[PBEsol] LiMgVO₄ in Cmcm, neutral vacancy on the vanadium sublattice, 28-atom cell (remark: doubtful): net magnetic moment of the simulation cell (spin only) = 5 μ_B
[HSEsol] c-Si(111) surface, 12.6 Å film, hydrogen-capped: CBM depth below vacuum = 3.60 eV
[PBE] GaPb₂Sn₂(100) surface in P2/c, 12.2 Å film: calculated VBM–CBM gap = 0.00 eV
[r2SCAN] TiMoAl₁₀ in R-3: average DOS within approximately ±0.4 eV of the Fermi level = 0.368 states/eV per atom
[PBE] PtAu(10-10) surface in R-3m, 4.1 Å film: electron work function = 5.52 eV
[PBE] MnPtTe₂(10-10) surface in P-3m1, 3.7 Å film (remark: doubtful): average DOS within approximately ±0.2 eV of the Fermi level = 0.309 states/eV per atom, spin polarization near the Fermi level = -21.04 %
[PBE] brookite TiO2 in Pbca, (010) surface, 4.6 Å film: ionization energy = 8.08 eV; vs observed: TiO2 (phase not stated): ionisation energy 7.3 eV
[MACE-MPA-0+D3(BJ) (machine-learned potential)] InAlTe2 in P-6m2: formation energy per atom = -0.27 eV per atom
[CHGNet 0.3.0 (machine-learned potential)] ScBi₂FeO₆ in R3 (remark: not the ground state): mean atomic volume = 13.4 A^3/atom
[PBE] TiCoPtAl in Pmmm: incompressibility = 164 GPa
[PBEsol] PtAgCu₂(110) surface in Pmm2, 8.8 Å film: electron work function = 5.02 eV
[r2SCAN] CdInAlO₄ in Imma, Ga-on-Cd substitution, 1 in 4 (remark: doubtful: it includes the strain energy of another functional's geometry): substitutional energy = 0.10 eV